Simulation summary

r2SCAN meta-GGA run on PrPdGa [Pnma] finished: bulk modulus K = 90 GPa
r2SCAN+rVV10 run on Pu3ICl7 [P3m1] finished: nearest-neighbour Pu–Cl distance = 2.74 Å, nearest-neighbour Pu–I distance = 3.17 Å
r2SCAN+rVV10 run on CsRb2SbCl6 [R3] finished: number of electrons in occupied 5p states per Cs atom = 6.0, occupied Cs 5p band center relative to the valence band maximum = -6.97 eV, number of electrons in occupied 4p states per Rb atom = 6.0, occupied Rb 4p band center relative to the valence band maximum = -9.51 eV, number of electrons in occupied 5s states per Sb atom = 2.0, occupied Sb 5s band center relative to the valence band maximum = -6.86 eV
r2SCAN meta-GGA run on Ca2NiZn3Ge4 [P-4m2] finished: partial DOS of Ca 3d states at EF per eV and Ca atom = 0.27, partial DOS of Ni 3d states at EF per eV and Ni atom = 0.94, partial DOS of Zn 3d states at EF per eV and Zn atom = 0.016, partial DOS of Ge 4s states at EF per eV and Ge atom = 0.051, partial DOS of Ge 4p states at EF per eV and Ge atom = 0.42
r2SCAN+U run on BiCo3O8 [C2/m] finished: number of electrons in occupied 2p states per O atom = 4.8, occupied O 2p band center relative to the valence band maximum = -2.96 eV
r2SCAN meta-GGA run on Sc2ZrAg [Imm2] finished: avg. Bader charge (Sc) = 1.19 e, avg. Bader charge (Zr) = -0.49 e, avg. Bader charge (Ag) = -1.89 e
r2SCAN+rVV10 run on Sn4SbSeS2 [P2/m] finished: CIELAB lightness L* = 84, a* (CIELAB colour) = 1, b* value = 2, chroma C* = 2
r2SCAN meta-GGA run on CaPH [P21/m] finished: volume per atom = 17.8 Å^3/atom